- clean Mo(110) surface, reaction MoOCl4 → MoOCl4* (between the inhibitors) at a full inhibitor layer of butanethiol (bound by BuSH → C4H9S* + ½ H2; 5.9 per nm²), 1.54 nm² cell: rev-vdW-DF2//r²SCAN+rVV10 (remark: not checked against measurements; the inhibitors move aside, over an unknown barrier) reaction energy with the products still adsorbed, referenced to the separated reactants -1.66 eV
- the reaction dmpd* + O* → CH3C(CH)CHC(CH2)CH3* + OH* on Ru(10-15), dmpd: 2,4-dimethylpentadienyl: rev-vdW-DF2 (remark: not checked against measurements) surface reaction energy ΔE, each adsorbate in its own cell 0.75 eV